r²SCAN run on Zr2MoTc intermetallic [Fm-3m] finished: logarithmic mean energy of the phonons that couple in r2SCAN = 13.8 meV, London penetration depth without defects in r2SCAN = 35 nm, coherence length without defects in r2SCAN = 64 nm, spread of the superconducting gap over the Fermi surface in r2SCAN = 27 %, product of λ and the phonons' mean square energy in r2SCAN = 228 meV², depairing current density without defects = 130 MA/cm²
r²SCAN run on AsNbSi [P4/nmm] finished: logarithmic mean energy of the phonons that couple in r2SCAN = 19.9 meV, product of λ and the phonons' mean square energy in r2SCAN = 103 meV²
r²SCAN run on Mg3GeN [Pm-3m] finished: logarithmic mean energy of the phonons that couple in r2SCAN = 22.6 meV, London penetration depth without defects in r2SCAN = 58 nm, coherence length without defects in r2SCAN = 111 nm, spread of the superconducting gap over the Fermi surface in r2SCAN = 38 %, product of λ and the phonons' mean square energy in r2SCAN = 545 meV²
r²SCAN run on Na2Au3Sn intermetallic [R-3m] finished: logarithmic mean energy of the phonons that couple in r2SCAN = 7.3 meV, London penetration depth without defects in r2SCAN = 40 nm, coherence length without defects in r2SCAN = 3807 nm, product of λ and the phonons' mean square energy in r2SCAN = 40 meV²
r²SCAN run on ThTc2Si2 (thorium technetium silicide) [I4/mmm] finished: logarithmic mean energy of the phonons that couple in r2SCAN = 12.7 meV, London penetration depth without defects in r2SCAN = 58 nm, coherence length without defects in r2SCAN = 65 nm, spread of the superconducting gap over the Fermi surface in r2SCAN = 69 %, product of λ and the phonons' mean square energy in r2SCAN = 273 meV²
r²SCAN run on SrPtAl2 intermetallic [Cmcm] finished: logarithmic mean energy of the phonons that couple in r2SCAN = 16.6 meV, London penetration depth without defects in r2SCAN = 54 nm, coherence length without defects in r2SCAN = 3676 nm, product of λ and the phonons' mean square energy = 177 meV²
r²SCAN run on RhBe2 [Fd-3m] finished: logarithmic mean energy of the phonons that couple in r2SCAN = 27.3 meV, London penetration depth without defects in r2SCAN = 40 nm, coherence length without defects in r2SCAN = 1511 nm, product of λ and the phonons' mean square energy in r2SCAN = 550 meV²
r²SCAN run on YSn4As5 (yttrium tin arsenide) [I4/m] finished: logarithmic mean energy of the phonons that couple in r2SCAN = 11.6 meV, London penetration depth without defects = 57 nm, coherence length without defects in r2SCAN = 331 nm, spread of the superconducting gap over the Fermi surface in r2SCAN = 25 %, product of λ and the phonons' mean square energy in r2SCAN = 103 meV²
r²SCAN run on CuIn intermetallic [P6/mmm] finished: logarithmic mean energy of the phonons that couple in r2SCAN = 11.2 meV, product of λ and the phonons' mean square energy in r2SCAN = 62 meV²
r²SCAN run on Li2PdH2 (lithium palladium hydride) [I4/mmm] finished: logarithmic mean energy of the phonons that couple in r2SCAN = 44.1 meV, product of λ and the phonons' mean square energy in r2SCAN = 758 meV²
r²SCAN run on CuIn2 intermetallic [Fm-3m] finished: logarithmic mean energy of the phonons that couple in r2SCAN = 11.8 meV, product of λ and the phonons' mean square energy in r2SCAN = 61 meV²
r²SCAN run on AgCdAl8 intermetallic [R3m] finished: logarithmic mean energy of the phonons that couple in r2SCAN = 21.2 meV, London penetration depth without defects in r2SCAN = 29 nm, coherence length without defects in r2SCAN = 3508 nm, product of λ and the phonons' mean square energy in r2SCAN = 295 meV²
r²SCAN run on CN2Nb2Ti [P-3m1] finished: logarithmic mean energy of the phonons that couple in r2SCAN = 19.7 meV, London penetration depth without defects in r2SCAN = 43 nm, coherence length without defects in r2SCAN = 12 nm, spread of the superconducting gap over the Fermi surface in r2SCAN = 28 %, product of λ and the phonons' mean square energy in r2SCAN = 1324 meV²
r²SCAN run on La2Rh2Au intermetallic [Cmmm] finished: logarithmic mean energy of the phonons that couple in r2SCAN = 6.8 meV, London penetration depth without defects in r2SCAN = 66 nm, coherence length without defects in r2SCAN = 260 nm, spread of the superconducting gap over the Fermi surface in r2SCAN = 129 %, product of λ and the phonons' mean square energy = 53 meV²
r²SCAN run on Hf3Tc2Zn intermetallic [P-3m1] finished: logarithmic mean energy of the phonons that couple in r2SCAN = 14.7 meV, product of λ and the phonons' mean square energy in r2SCAN = 73 meV²
r²SCAN run on Zr3NiIr2Bi3 intermetallic [Imm2] finished: logarithmic mean energy of the phonons that couple in r2SCAN = 13.7 meV, London penetration depth without defects in r2SCAN = 115 nm, coherence length without defects in r2SCAN = 1382 nm, product of λ and the phonons' mean square energy in r2SCAN = 101 meV²